Computed values

Within r2SCAN-D4//ωB97X-D3(BJ), the gas-phase dissociation SnCl3(OH) → SnCl2(OH) + Cl (remark: not checked against measurements) is found to have a dissociation energy at 0 K of 3.50 eV.
the splitting of a free YO(OH) molecule into neutral Y(OH) and O fragments was studied in B2GP-PLYP-D3(BJ)//ωB97X-D3(BJ) (remark: not checked against measurements), where its dissociation energy at 0 K equals 6.09 eV.
the gas-phase dissociation MoO2Cl2(SMe2) → MoO2Cl2 + Me2S was studied in B2GP-PLYP-D3(BJ)//ωB97X-D3(BJ) (remark: not checked against measurements), where its dissociation energy at 0 K equals 0.69 eV.
Within ωB97M-V//ωB97X-D3(BJ), the splitting of a free BH(NH3) molecule into neutral B(NH3) and H fragments (remark: not checked against measurements; a ground state's spin is unsure) is found to have a dissociation energy at 0 K of 3.67 eV.
Within PBE0-D3(BJ)//ωB97X-D3(BJ), the gas-phase dissociation Sb(OEt)2 → Sb(OEt) + OEt (remark: not checked against measurements; a structure keeps a stray imaginary mode) is found to have a dissociation energy at 0 K of 2.68 eV.
homolytic cleavage of the Cr–I bond in gaseous CrI was studied in CCSD(T)//ωB97X-D3(BJ) (remark: not checked against measurements; includes a large, rough spin-orbit shift), where its dissociation energy at 0 K equals 2.65 eV.
Within PBE0-D3(BJ)//ωB97X-D3(BJ), the splitting of a free N2H2 molecule into neutral N2H and H fragments (parent molecule: diazene) (remark: not checked against measurements) is found to have a dissociation energy at 0 K of 2.50 eV.
Within ωB97M-V//ωB97X-D3(BJ), the gas-phase dissociation NiCl2(OMe2) → NiCl2 + Me2O (remark: not checked against measurements) is found to have a dissociation energy at 0 K of 0.91 eV.
the gas-phase dissociation RuCpEt(CO) → RuCp(CO) + C2H5 was studied in B2GP-PLYP-D3(BJ)//ωB97X-D3(BJ) (remark: not checked against measurements), where its dissociation energy at 0 K equals 3.19 eV.
the splitting of a free HCOCl molecule into neutral HCO and Cl fragments was studied in PBE0-D3(BJ)//ωB97X-D3(BJ) (remark: not checked against measurements), where its dissociation energy at 0 K equals 3.59 eV.
Within r2SCAN-D4//ωB97X-D3(BJ), the gas-phase dissociation InMe2Ph → InMePh + CH3 (remark: not checked against measurements) is found to have a dissociation energy at 0 K of 2.45 eV.
Within B2GP-PLYP-D3(BJ)//ωB97X-D3(BJ), the gas-phase dissociation Ni(MeCp)F → Ni(MeCp) + F (remark: not checked against measurements) is found to have a dissociation energy at 0 K of 4.69 eV.
Within PBE0-D3(BJ)//ωB97X-D3(BJ), the gas-phase dissociation BMe(PH3) → B(PH3) + CH3 (remark: not checked against measurements; a ground state's spin is unsure) is found to have a dissociation energy at 0 K of 3.89 eV.
Within PBE0-D3(BJ)//ωB97X-D3(BJ), the splitting of a free SbFCl molecule into neutral SbCl and F fragments (remark: not checked against measurements) is found to have a dissociation energy at 0 K of 4.25 eV.
Within B2GP-PLYP-D3(BJ)//ωB97X-D3(BJ), the gas-phase dissociation La(iPrCp) → La + iPrCp (remark: not checked against measurements; a ground state's spin is unsure; spin-contaminated; an atom's spin-orbit lowering may be too small) is found to have a dissociation energy at 0 K of 4.24 eV.
Within CCSD(T)//ωB97X-D3(BJ), homolytic cleavage of the Fe–S bond in gaseous FeS (remark: not checked against measurements) is found to have a dissociation energy at 0 K of 3.05 eV.
the gas-phase dissociation SiCl2(OMe) → SiCl2 + OCH3 was studied in CCSD(T)//ωB97X-D3(BJ) (remark: not checked against measurements), where its dissociation energy at 0 K equals 3.06 eV.
Within r2SCAN-D4//ωB97X-D3(BJ), Mn(O2CH)2 → Mn(O2CH) + O2CH (gas phase) (remark: not checked against measurements) is found to have a dissociation energy at 0 K of 4.55 eV.
the splitting of a free SiHFBrI molecule into neutral SiFBrI and H fragments was studied in B2GP-PLYP-D3(BJ)//ωB97X-D3(BJ) (remark: not checked against measurements), where its dissociation energy at 0 K equals 3.70 eV.
Within ωB97M-V//ωB97X-D3(BJ), the gas-phase dissociation Ti(CF3)(OMe)3 → Ti(CF3)(OMe)2 + OCH3 (remark: not checked against measurements) is found to have a dissociation energy at 0 K of 3.95 eV.
Within CCSD(T)//ωB97X-D3(BJ), the splitting of a free SnF(NH2)2 molecule into neutral Sn(NH2)2 and F fragments (remark: not checked against measurements) is found to have a dissociation energy at 0 K of 3.12 eV.
the gas-phase dissociation CO → C + O was studied in r2SCAN-D4//ωB97X-D3(BJ) (remark: not checked against measurements), where its dissociation energy at 0 K equals 10.92 eV.
Within B2GP-PLYP-D3(BJ)//ωB97X-D3(BJ), the splitting of a free SO2Br molecule into neutral SOBr and O fragments (remark: not checked against measurements) is found to have a dissociation energy at 0 K of 3.66 eV.
the gas-phase dissociation GaCpMe2 → GaCpMe + CH3 was studied in PBE0-D3(BJ)//ωB97X-D3(BJ) (remark: not checked against measurements), where its dissociation energy at 0 K equals 3.04 eV.
the gas-phase dissociation SnMe3I → SnMe2I + CH3 was studied in B2GP-PLYP-D3(BJ)//ωB97X-D3(BJ) (remark: not checked against measurements), where its dissociation energy at 0 K equals 2.83 eV.
Zn(GeH3)Cl → ZnCl + GeH3 (gas phase) was studied in PBE0-D3(BJ)//ωB97X-D3(BJ) (remark: not checked against measurements), where its dissociation energy at 0 K equals 2.92 eV.
Within CCSD(T)//ωB97X-D3(BJ), the gas-phase dissociation CF3OCF=CF2 → CF3OCCF2 + F (parent molecule: perfluoro(methyl vinyl ether)) (remark: not checked against measurements) is found to have a dissociation energy at 0 K of 5.24 eV.
Within ωB97M-V//ωB97X-D3(BJ), the gas-phase dissociation Zr(OMe)3(SMe) → Zr(OMe)2(SMe) + OCH3 (remark: not checked against measurements) is found to have a dissociation energy at 0 K of 4.88 eV.
the gas-phase dissociation tBuNHNH2 → (CH3)3CNNH2 + H (parent molecule: tert-butylhydrazine) was studied in r2SCAN-D4//ωB97X-D3(BJ) (remark: not checked against measurements), where its dissociation energy at 0 K equals 3.13 eV.
Within B2GP-PLYP-D3(BJ)//ωB97X-D3(BJ), the gas-phase dissociation Ru(PhEt)(dmbd) → Ru(dmbd) + PhEt (PhEt: ethylbenzene, dmbd: 2,3-dimethylbutadiene) (remark: not checked against measurements) is found to have a dissociation energy at 0 K of 3.60 eV.
Within ωB97M-V//ωB97X-D3(BJ), the gas-phase dissociation CoCp(N2) → CoCp + N2 (remark: not checked against measurements) is found to have a dissociation energy at 0 K of 0.87 eV.
the gas-phase dissociation RuBr(CO)2 → Ru(CO)2 + Br was studied in PBE0-D3(BJ)//ωB97X-D3(BJ) (remark: not checked against measurements), where its dissociation energy at 0 K equals 3.51 eV.